Rb₃AuI₂ (space group I4/mmm, tetragonal); PET-MAD-S 1.6 (machine-learned potential); average volume per atom 47.8 Å³/atom
MgTiAu₂Si₂ (space group P6̄m2, hexagonal); MACE-MPA-0 (machine-learned potential); B0 100 GPa
Au₄SnIn (space group Cmmm, orthorhombic); DFT-PBEsol; ΔHf -0.13 eV per atom
InSnF5 (space group Immm), -1.5% biaxial strain in the (001) plane; r²SCAN+SOC; ΔE vs. the undeformed cell 3.159 meV/atom; average in-plane stress (tensile positive) -1.720 GPa
Zr2GaC (space group R3m); r²SCAN+SOC; near-Fermi-level density of states (DOS, window half-width ≈ 0.2 eV) 0.306 states/eV per atom; average Fermi velocity 5.383 10⁵ m/s
HfCo2Ga (space group Fm-3m), -3% uniaxial strain along [111]; MACE-MPA-0 (machine-learned potential); average volume per atom 13.3 Å³/atom
La₂OTe₂ (space group Ibam, orthorhombic); DFT-HSE06; theoretical E_gap 0.82 eV
PtCu2Zn3 (space group P4/mmm), on the lattice of PtAu2Zn3; PET-MAD-S 1.6 (machine-learned potential) (remark: without LO-TO splitting); ω_max(Γ) 157 cm^-1